Si8CGe7 [Pmm2, No. 25], Sb atom occupying a Si lattice site (SbSi) (site 4 of 6), 1/16 substitution; r²SCAN; calculated energy gap between occupied and unoccupied states: 0.000 eV